[r2SCAN] NbSi2 in P6222, W migration by the vacancy mechanism, on Nb's site, paired with a vacancy of Nb (remark: not checked against measurements; activation energies built on it missed their lab check): migration barrier in all three dimensions = 5.49 eV, maximum saddle-point energy of the dopant-moving jumps, with the lowest dopant–vacancy pair as zero = 5.49 eV
[r2SCAN] hafnium zirconate in Pc, Fe replacing Hf, N↑ − N↓ equivalent to 5 μB at q = -1 and 4 μB at q = -2 (remark: the host also self-traps holes; such energies were too low in their lab check): vertical emission energy for radiative hole capture at charge state -2 = 2.11 eV, vertical excitation energy from the VBM to the defect level, initial charge state -1 = 3.76 eV
[r2SCAN] a-GaZnO (Ga:Zn = 1:2), O atom (bonded to 2 Ga and 1 Zn; 3.08 Å from the defect) at an O vacancy (charge 0; the missing O was bonded to 1 Ga and 2 Zn; nearest metals Ga at 1.5 Å, Zn at 1.5 Å, Zn at 2.1 Å, Ga at 3.2 Å and Zn at 3.4 Å) (remark: such values missed their lab check; a learned potential made the glass): ¹⁷O quadrupole coupling constant (C_Q) = 5.54 MHz, quadrupolar asymmetry parameter ηQ = 0.58
[a collision-limit estimate on PBE0-D3(BJ)] gas-phase reaction [InMe2(OtBu)]2 → 2 InMe2(OtBu) (remark: not checked against measurements): log10 of an upper bound on the high-pressure rate constant in s⁻¹ at 200 °C = -2.7, log10 of an upper bound on the high-pressure rate constant in s⁻¹ at 300 °C = 1.3, log10 of an upper bound on the high-pressure rate constant in s⁻¹ at 400 °C = 4.1
[harmonic transition-state theory on RPBE//rev-vdW-DF2] step Zr(CH3)Cl3* + H* -> ZrCl3* + CH4* over Al-terminated D0₂₃ ZrAl3(110): log₁₀(k1/s⁻¹), forward step, per site with θ = 1 for each adsorbed reactant, T = 200 °C = 4.5, log₁₀(k1/s⁻¹), forward step, per site with θ = 1 for each adsorbed reactant, T = 300 °C = 6.1, log₁₀(k1/s⁻¹), forward step, per site with θ = 1 for each adsorbed reactant, T = 400 °C = 7.2, log10(k_rev/s⁻¹) at 300 °C, per site at unit coverages = 3.2
[PBEsol ΔSCF on r2SCAN+rVV10 geometries] a-Si3N4 terminated by F (4.3 nm⁻²) and NH (4.3 nm⁻²), O atom (bonded to N of the surface) of reacted O3 (split into O (on N) and O2 (on Si)), adsorption density 0.86 nm⁻² (remark: not checked against measurements; one small patch, and a learned potential made the glass; the surface is metastable, as it has a lower form; other products may be lower; less sure, as electrons probably drifted into a level that the hole pulls down): BE(O 1s) − BE(O 1s, O bonded to O in O3 gas) = -4.13 eV
[HSE06 on r2SCAN+rVV10 geometries] tetragonal (P42/nmc) phase of HfO2 doped with Sc on 12.5% of cation sites, with 3.12% of the O sites vacant for charge compensation, lattice-matched to the polar phase's (001) plane under +2% biaxial strain, own minimum-energy orientation, cation disorder from a single Hf28Sc4O62 SQS (remark: not checked against measurements; the tetragonal cell is distorted, and is tetragonal only on average): ΔE_HOMO relative to the polar Pca2_1 film, aligned at the anions = -0.12 eV, ΔEC relative to the polar Pca21 film (aligned at the anions) = 0.15 eV
[r2SCAN] antimony-doped AlN, rocksalt phase, doping level 8.33% of cation sites, zero external stress, random alloy modelled by one Al44Sb4N48 SQS (remark: not checked against measurements): cell length a = 4.158 Å
[HSE06] rhombohedral barium metatitanate in R3m, Mo replacing Ba (remark: less sure for a partly filled d or f shell; the host's gap is unsure): (+4/+3) charge transition level above the VBM = 1.97 eV, (+4/+3) charge transition level below the CBM = 2.19 eV
[r2SCAN] Al3Ni2 in P-3m1, vacancy-mediated migration of Zn, on the Ni sublattice, in a pair with one Ni vacancy (remark: not checked against measurements): vacancy–solute binding energy, positive for attraction = 0.11 eV
[RPBE//r2SCAN+rVV10] bare a-Al2O3, ligand transfer O* + TiF4 → O-TiF3* + F*, which hands F to a top Al atom (originally bonded to 3 O), lateral cell area of 1.11 nm² (remark: not checked against measurements; one patch of a glass that a learned potential made): ΔE_ads before reaction (negative if bound) = -1.40 eV
[DD-PBE0 on HSE06 geometries] h-boron nitride in P63/mmc, C replacing N complexed with Si replacing B, at the measured lattice, charge +1, spin 1/2, about Cs symmetry, nucleus: Si with 3 N at 1.67 to 1.94 Å and 1 C at 1.74 Å, part of the defect, 1.74 Å from the atom with the most spin (remark: the isotropic part lacks core polarization): ²⁹Si a_iso = 38.3 MHz, b(²⁹Si) (A∥ = a + 2b) = -4.30 MHz